Computed values

We ran optB88-vdW on triclinic C<sub>10</sub>H<sub>10</sub>FeN<sub>4</sub>O<sub>10</sub> (P-1) (external pressure of 4.5 GPa) (remark: doubtful: the gap is so narrow that the bands may be inverted) and found that its electron effective mass is 3.34 m₀.
When fcc krypton is calculated with HSE06+D3, the volume per atom is 55.6 Å3/atom.
When tetragonal Sr<sub>3</sub>AsClBr<sub>2</sub> (P4/mmm) (biaxial ε<sub>∥</sub> = -1%, (001) plane) is calculated with HSE06, the cell parameter a is 6.113 Å, the unit cell dimension c is 6.299 Å, the ρ is 3.760 g/cm³, the average nearest-neighbour interatomic distance is 3.057 Å, the minimum distance from Cl to its nearest neighbors is 3.057 Å and the longest Cl–neighbour distance in the first coordination sphere is 3.057 Å.
When monoclinic MgSn<sub>2</sub>Cl<sub>6</sub> (C2/m) is calculated with rev-vdW-DF2, the formation energy is -1.45 eV atom⁻¹.
When RuCoNiCu2Al5 (Amm2) (-3.6% uniaxial strain along [001]) is calculated with rev-vdW-DF2, the density of states within about 0.2 eV of the Fermi energy is 0.287 states/eV per atom and the largest local spin magnetic moment μ<sub>spin</sub> is 0.000 Bohr magnetons.
We ran r2SCAN on cubic VWMnGe (F-43m) (remark: not the ground state; doubtful) and found that its ρ is 11.28 g/cm³, its average nearest-neighbour interatomic distance is 2.588 Å, its cell parameter a is 5.976 Å and its average distance from the W site to its 8 nearest neighbors is 2.588 Å.
When GaAl7P2As6 (Pm) (-2% biaxial strain in the (100) plane) is calculated with r2SCAN, the volume per atom is 21.7 Å3/atom.
We ran rVV10 on trigonal Pb<sub>2</sub>In<sub>2</sub>S<sub>3</sub>Po<sub>2</sub> (P-3m1) (biaxial ε<sub>∥</sub> = +0.8%, (0001) plane) and found that its density of states within about 0.2 eV of the Fermi energy is 0.196 states/eV per atom.